First-principles data

ordered Sn₀.₅Ge₀.₅ [P6₃/mmc, No. 194], (0001) surface plane, hydrogen-terminated film, 14.1 Å thick; r2SCAN; ionisation energy: 4.54 eV
ZnYMgCa [F4̄3m, No. 216], (110) surface plane, 5.2 Å slab; r2SCAN; mean density of states in a window of roughly ±0.2 eV centred on EF: 0.617 states/eV per atom
MgSiPAs [I2₁2₁2₁, No. 24], substitutional selenium on the arsenic site, 1/10 substitution; SevenNet-0 (machine-learned potential); energy of substitution: -0.85 eV
AuPd₂Zr [I4/mmm, No. 139], substitutional copper on the palladium site, 1/16 substitution; PBEsol; energy of substitution: 1.05 eV
CoLaC₂ [Cc, No. 9], (010) surface plane, 13.5 Å slab; PBEsol; ionisation energy: 3.00 eV
Pt₂Rh₃RuIr [Cm, No. 8]; HSE06; mean density of states in a window of roughly ±0.4 eV centred on EF: 0.883 states/eV per atom; ΔH_mix relative to Ru₂Rh₃Pt₂ (C2/m) and Ir₂Rh₃Pt₂ (C2/m): -5.936 meV per atom
MgPb2S2Se [P-3m1], (11-20) surface, 8.1 Å film; HISS; ionisation energy: 5.56 eV
CoIr₂Ru [I4/mmm, No. 139], (100) surface plane, 3.7 Å slab; r2SCAN; net spin moment: 0.92 μB/atom
SnCd₂MgO₄ [Amm2, No. 38], neutral antisite cadmium on the magnesium sublattice, 32 atoms/cell; DSH (remark: doubtful: a label or description may not fit the structure that was computed); calculated width of the largest electronic gap close to EF: 1.542 eV
ordered FeTe₁.₅Se₀.₅ [Pm, No. 6], substitutional ruthenium on the iron site (next to 2 Se and 4 Te), 1/8 substitution; r²SCAN+rVV10; calculated width of the largest electronic gap close to EF: 0.368 eV; calculated gap between the highest occupied and lowest unoccupied levels: 0.368 eV
Sc3Sb2S [P-3m1], (11-20) surface, 7.8 Å film; HSE06; calculated bandgap: 0.00 eV
ZrTa3C4 [Pmmm], neutral Ta vacancy (site 2 of 2), 32-atom cell, from the pure elements; PBEsol (remark: doubtful); formation energy E_f: 5.39 eV
Ni13Al3 [Amm2], Si substituting for Al (next to 2 Al and 10 Ni), 1 in 6; PBEsol; unit-cell parameter a: 5.052 Å; b lattice parameter: 7.987 Å; cell parameter along the c axis: 8.544 Å; mean distance between the dopant and its 12 nearest neighbours: 2.478 Å; relative variation of the volume per atom: -0.591 %
Zn₂Au₅Pt [R3m, No. 160], middle dopant pair; HSEsol (remark: doubtful); mean density of states in a window of roughly ±0.4 eV centred on EF: 0.288 states/eV per atom
TiCoNi4Al4 [Cm], (010) surface, 6.1 Å film; HISS (remark: doubtful: it includes the strain energy of another functional's geometry); surface formation energy: 1.95 J/m^2
HfZrTi2S8, Sn substituting for Ti in a sheet, 1 in 6; HSE06 (remark: doubtful: it includes the strain energy of another functional's geometry); energy of substitution: 3.53 eV
Ti3NbGe5Si3 [P2], neutral Ge vacancy (next to 5 Ge, 2 Nb and 3 Ti), 36-atom cell; WC; mean density of states in a window of roughly ±0.4 eV centred on EF: 0.418 states/eV per atom
Ni₂Pt₅Co₂Fe [P2/m, No. 10]; PBEsol; unit-cell parameter a: 4.517 Å; b lattice parameter: 2.672 Å; cell parameter along the c axis: 10.84 Å; density: 16.16 g/cm^3; mean NN distance: 2.596 Å; lattice parameter β (conventional cell): 95.80 deg
GaCo₃ [I4/mmm, No. 139]; r²SCAN+rVV10; mean density of states in a window of roughly ±0.2 eV centred on EF: 0.600 states/eV per atom; average electron speed at the Fermi level: 3.930 10⁵ m/s; spin polarisation near the Fermi level: -44.07 %; largest on-site spin moment: 1.771 Bohr magnetons
ordered Sn₀.₅Ge₀.₅S₀.₂₅Se₁.₇₅ [P1, No. 1], substitutional aluminum on the germanium site (next to 6 Se), 1/4 substitution; LDA (remark: doubtful: it includes the strain energy of another functional's geometry); energy of substitution: -1.28 eV
Al₃Pd₂PtZr₃ [P6̄2m, No. 189], (101̄0) surface plane, 6.0 Å slab; r2SCAN; work function φ: 3.48 eV
Ba₅Sb₄ [Cmce, No. 64], (001) surface plane, 9.0 Å slab; PBEsol; surface formation energy: 0.43 J/m^2
In₆NSbP₂As₂ [Cm, No. 8]; r2SCAN; density: 5.501 g/cm^3; mean NN distance: 2.472 Å; unit-cell parameter a: 15.70 Å; b lattice parameter: 4.156 Å; cell parameter along the c axis: 9.968 Å; lattice parameter β (conventional cell): 105.8 deg
ZrS₃ [P2₁/m, No. 11], substitutional lanthanum on the zirconium site, 1/8 substitution; LDA; net spin magnetisation per cell: 0.902 Bohr magnetons; largest on-site spin moment: 0.057 Bohr magnetons